First-principles data

According to r2SCAN meta-GGA, the Ge (diamond cubic) Σ17[001](530) STGB has a r$_{max}$ of interstitial sites (site centre to nearest nucleus) of 2.61 Å.